Computed values

| formula | case | method | remark | optical effective mass of the holes [m_e] | unscreened plasma energy [eV] |
|---|---|---|---|---|---|
| P-4m2 phase of InAlP2 with cadmium substituted for 3.12% of its indium atoms (3.4×10²⁰ dopants per cm³) | ordered alloy, periodic array of neutral dopants, at the undoped r2SCAN lattice, no spin-orbit coupling | DFT (r2SCAN) | the same calculation in HSE06 missed its lab check; the mass is rough, as the band is strongly mixed | 0.620 | 0.870 |
| 1.4×10²¹ cm⁻³ Mg-doped GaAlAs2 (P-4m2 host, Ga-site dopant fraction 12.5%) | ordered alloy, periodic array of neutral dopants, at the undoped r2SCAN lattice, no spin-orbit coupling | TASK on r²SCAN geometries | the same calculation in HSE06 missed its lab check | 0.557 | 1.84 |
| 1.4×10²¹ cm⁻³ C-doped GaAlAs2 (P-4m2 host, As-site dopant fraction 6.25%) | ordered alloy, periodic array of neutral dopants, at the undoped r2SCAN lattice, no spin-orbit coupling | TASK on r²SCAN geometries | the same calculation in HSE06 missed its lab check | 0.518 | 1.91 |
| GaP (F-43m) with Be on 1.56% of the Ga sites (3.9×10²⁰ cm⁻³) | periodic array of neutral dopants, at the undoped r2SCAN lattice, no spin-orbit coupling | DFT (r2SCAN) | the same calculation in HSE06 missed its lab check | 0.446 | 1.09 |